Calculated properties

orthorhombic Ni6Zn5Ge (Cmmm, #65)
functional: r2SCAN meta-GGA
mean Bader effective charge QB of Ni: -0.22 e
mean Bader effective charge QB of Zn: 0.26 e
mean Bader effective charge QB of Ge: 0.05 e